Within r²SCAN+SOC, ZrTi4VN6 (R3) is found to have a calculated band gap E_g of 0.00 eV. HfPtAu2 (P4/mmm) was studied in MS2, where its average DOS within approximately ±0.2 eV of the Fermi level equals 0.958 states/eV per atom and its Fermi velocity averaged over the Fermi surface equals 3.063 10⁵ m/s. Within HSE06, Pt2Au (I4/mmm) is found to have an average DOS within approximately ±0.2 eV of the Fermi level of 0.863 states/eV per atom and a Fermi velocity averaged over the Fermi surface of 4.970 10⁵ m/s. Within PBEsol, rhombohedral MgLu2HfO6 (R-3, #148) is found to have a C33 of 126.2 GPa, a C44 of 46.33 GPa, a Poisson's ratio (Voigt–Reuss–Hill average) of 0.247, a polycrystalline longitudinal sound velocity of 4.925 km/s, a v_t (polycrystal) of 2.856 km/s and a θ_D^el of 407.8 K. Experiment gives FeSe2 (Pnnm) at ambient pressure a Debye temperature of 366 K (calorimetric, low-temperature limit). ferroselite (FeSe2) (under 8 GPa pressure) was studied in r2SCAN, where its θ_D^el equals 515.1 K. orthorhombic Ta2Mo (Cmcm, #63) was studied in LDA, where its average DOS within approximately ±0.2 eV of the Fermi level equals 0.830 states/eV per atom. orthorhombic TiVW2 (Cmmm, #65) was studied in MACE-MPA-0 (machine-learned potential), where its atomic volume equals 15.5 A^3/atom. Within LDA, orthorhombic LiSiNO (Pmmn, #59) (remark: doubtful: it includes the strain energy of another functional's geometry) is found to have a ΔH_f of -2.03 eV/atom. Within HSE06, tetragonal Li2Be2PBi (P4mm, #99) is found to have an atomic volume of 15.9 A^3/atom. Within PBEsol, monoclinic Sr2Bi2O2Te3 (C2/m, #12) is found to have an atomic volume of 27.4 A^3/atom. Within evGW0@r²SCAN, trigonal Hf2GeN4 (P-3m1, #164) is found to have a calculated band gap E_g of 1.32 eV. Within r2SCAN, monoclinic FeCr2S4 (C2/m, #12) (under 12 GPa pressure) is found to have an average DOS within approximately ±0.2 eV of the Fermi level of 0.492 states/eV per atom. tetragonal ZrNi6Al (P4/mmm, #123) (+3% biaxial strain in (110), no Poisson relaxation) was studied in EAM (force field), where its strain energy equals 17.64 meV/atom and its average in-plane stress (tensile positive) equals 6.864 GPa. tetragonal Ba2Y2LiAg3 (I4mm, #107) (ε = -1.5% along [001], all other strain components zero) was studied in r2SCAN, where its average DOS within approximately ±0.2 eV of the Fermi level equals 0.863 states/eV per atom, its strain energy equals 1.060 meV/atom and its uniaxial tensile stress (negative in compression) equals -0.846 GPa. tetragonal TaTiHf4Si4 (P4/m, #83) was studied in HSE06, where its ΔH_f equals -0.87 eV/atom. triclinic MoNi5 (P-1, #2) was studied in HSE06, where its average DOS within approximately ±0.4 eV of the Fermi level equals 0.571 states/eV per atom. orthorhombic ordered In0.75Ga0.25P0.5As0.5 (Amm2, #38) was studied in HSE06, where its maximum first-shell P–neighbour separation r_max equals 2.588 Å. Within BLYP, rhombohedral LaCoCu2 (R3m, #160) is found to have an atomic volume of 19.5 A^3/atom. Within r²SCAN+rVV10, rhombohedral CdB2GeO6 (R-3, #148) (cell parameters taken from MgB2GeO6) is found to have a calculated band gap E_g of 5.18 eV. Ba2Ca2O2SeTe (P3m1) was studied in PBEsol (remark: without LO-TO splitting), where its top zone-centre optical mode equals 538 1/cm. η-Ti3N2 (R-3m, #166) (under 15 GPa pressure) was studied in PBEsol (remark: without LO-TO splitting), where its top zone-centre optical mode equals 612 1/cm. Within LDA, rhombohedral Ba2SbBr (R-3m, #166) (remark: doubtful: it includes the strain energy of another functional's geometry) is found to have a ΔH_f of -1.62 eV/atom. Within HSE06, monoclinic ordered Ge0.25Sn0.75O2 (C2/m, #12) is found to have a calculated direct gap E_g,dir of 2.817 eV. tetragonal Cs2InBr5 (P4/mmm, #123) was studied in PBEsol, where its ΔH_f equals -1.50 eV/atom. Within r²SCAN+SOC, tetragonal SrRhAl6 (P4/mmm, #123) is found to have an average DOS within approximately ±0.2 eV of the Fermi level of 0.335 states/eV per atom. Within SG4, tetragonal SrHfSb (I4/mmm, #139) (remark: without LO-TO splitting) is found to have a top zone-centre optical mode of 163 1/cm. Within r²SCAN+D3(BJ)+SOC, hexagonal TiSTe (P-6m2, #187) is found to have an average DOS within approximately ±0.2 eV of the Fermi level of 0.745 states/eV per atom and a largest single-site spin moment (m_max) of 0.021 μB. cubic ZrPdNiGa (F-43m, #216) (cell parameters taken from ZrPdNiSn) was studied in r2SCAN, where its average DOS within approximately ±0.2 eV of the Fermi level equals 0.734 states/eV per atom, its Fermi velocity averaged over the Fermi surface equals 3.735 10⁵ m/s and its largest single-site spin moment (m_max) equals 0.000 μB. tetragonal ordered Cd0.25Hg0.75S (I-42m, #121) was studied in TASK, where its calculated direct gap E_g,dir equals 0.842 eV. Within PBEsol+D3(BJ), RbNaMgO2 (C2/c) (+3% biaxial strain in the (001) plane) is found to have an atomic volume of 15.8 A^3/atom. tetragonal AgIr7 (P4/mmm, #123) was studied in r2SCAN, where its cell length a equals 2.725 Å, its c lattice constant equals 15.70 Å, its ρ_calc equals 20.70 g/cm3, its mean distance to the closest neighbouring atom equals 2.690 Å, its smallest first-neighbour distance of iridium equals 2.659 Å and its maximum first-shell Ir–neighbour separation r_max equals 2.897 Å. orthorhombic InTiZnGa (Pmmm, #47) was studied in PBEsol, where its ΔH_f equals -0.26 eV/atom.